First-principles data

## ClF3(ads) on bare α-phase Al2O3(0001), not dissociated, surface concentration 0.73E14 cm-2
r2SCAN+rVV10 results
remark: at best metastable, as a reacted form is lower in r2SCAN+rVV10
length of the shortest adsorbate-to-surface F-Al bond: 1.83 Å
largest-magnitude change in Cl-F bond length on adsorption (signed): 0.231 Å